r2SCAN meta-GGA predicts that orthorhombic BaSr3Pt5 (Cmcm, #63) has a formation energy from the elements of -0.87 eV atom⁻¹.
r2SCAN meta-GGA predicts that orthorhombic Co3RhSi2 (Pmn21, #31) has a formation energy from the elements of -0.41 eV atom⁻¹.